{"compound": "the reaction SiBr2Cl* → SiBrCl* + Br* on Si-terminated hexagonal MoSi2(10-11)", "method": "r2SCAN+rVV10//rev-vdW-DF2", "remark": "not checked against measurements; the surface itself rearranges", "surface reaction energy ΔE, each adsorbate in its own cell [eV]": -0.99}
{"compound": "hydroxylated rutile SnO₂(110) with 4.7 terminal OH and 4.7 bridging OH per nm²", "system": "reaction O-H* + HfCl4 → O-HfCl3* + HCl (first ligand exchange), in-plane supercell area 1.29 nm²", "method": "rev-vdW-DF2//r2SCAN+rVV10", "remark": "not checked against measurements; sensitive to the slab's thickness", "E_rxn (separated products vs. separated reactants) [eV]": -0.49, "reaction energy from separated reactants to adsorbed products, before desorption [eV]": -0.86, "desorption energy of the volatile product [eV]": 0.37}
{"compound": "the reaction SiI3N(CH3)2* → N(CH3)2* + SiI3* on Si-terminated Mo3Si(110)", "method": "r2SCAN+rVV10//rev-vdW-DF2", "remark": "not checked against measurements; an adsorbate has partly split", "surface reaction energy ΔE, each adsorbate in its own cell [eV]": -1.19}
{"compound": "reaction acac* → CH3C(CH)O* + CH3CO* on Al/Co-terminated CoAl(110)", "system": "acac: acetylacetonate", "method": "optB88-vdW//rev-vdW-DF2", "remark": "not checked against measurements", "surface reaction energy ΔE, each adsorbate in its own cell [eV]": -0.10}
{"compound": "CC(O)CC(CF₃)O(a) → CC(O)CC(CF₂)O(a) + F(a) on the Al-terminated (001) face of θ-CuAl₂", "method": "optB88-vdW//rev-vdW-DF2", "remark": "not checked against measurements; the surface itself rearranges", "surface reaction energy ΔE, each adsorbate in its own cell [eV]": -1.69}
{"compound": "the reaction AlClF2* → AlF2* + Cl* on Al/Ir-terminated IrAl(110)", "method": "RPBE//rev-vdW-DF2", "remark": "this method puts whole depositions too far uphill", "surface reaction energy ΔE, each adsorbate in its own cell [eV]": 0.20}
{"compound": "clean Si(001)-(2×1) apart from the reaction site", "system": "reaction CH3* + H* → CH4(g) (recombinative desorption) at the two atoms of one dimer (Si-CH3 and Si-H), in-plane supercell area 2.36 nm²", "method": "rev-vdW-DF2//r2SCAN+rVV10", "remark": "not checked against measurements", "ΔE to the non-interacting products (reaction energy) [eV]": 1.65}
{"compound": "Al(111) with 8.2 H per nm² on its terrace", "system": "etch step *AlH + *H → AlH2(g) (the Al is an adatom, and takes H from the terrace), 1.10 nm² cell", "method": "r2SCAN+rVV10", "remark": "not checked against measurements", "ΔE_rxn before desorption of the products [eV]": -0.35, "energy of reaction forming the adsorbed product, lowest-energy structure found [eV]": -0.53}
{"compound": "amorphous hydrogenated silicon carbide (a-SiC:H) containing 42 at.% hydrogen (Si₄₀C₄₄H₆₀ model)", "system": "reaction Si-C + NH3 → Si-NH2 + H-C of one molecule with one Si-C bond, at a representative 1.91 Å Si–C bond, with the attacked Si coordinated by 4 C, and the leaving C by 1 H and 3 Si at 107°, 111° and 115° to that bond", "method": "PBE0-D3(BJ) on r2SCAN+rVV10 geometries", "remark": "the same calculation in r2SCAN+rVV10 missed its lab check on reaction energies; the glass is a bond-switching model; other bonds change too", "ΔE_rxn (vs. free molecule + empty glass, negative = favourable) [eV]": 2.46}
{"compound": "hydroxylated (101) surface of α-cristobalite SiO₂, 4.9 OH nm⁻², all single silanols", "system": "reaction O-Mo(NtBu)2(NMe2)* + H → O-Mo(NtBu)2* + HNMe2 (ligand's removal by a hydrogen atom; following O-H* + Mo(NtBu)2(NMe2)2 → O-Mo(NtBu)2(NMe2)* + HNMe2; the grafted Mo is bonded to one O of the surface), in-plane supercell area 1.63 nm²", "method": "ωB97M-V//r2SCAN+rVV10", "remark": "not checked against measurements", "E_rxn (separated products vs. separated reactants) [eV]": -0.97, "reaction energy from separated reactants to adsorbed products, before desorption [eV]": -2.48, "desorption energy of the volatile product [eV]": 1.51}
{"compound": "the reaction SiI* + H* → HI* + Si* on Si-terminated PtSi(011) (axes b < a < c)", "method": "rev-vdW-DF2", "remark": "not checked against measurements", "surface reaction energy ΔE, each adsorbate in its own cell [eV]": 1.72}
{"compound": "SiH* dissociation to H* and Si* on the Mo(111) surface", "method": "rev-vdW-DF2", "remark": "not checked against measurements", "surface reaction energy ΔE, each adsorbate in its own cell [eV]": -0.44}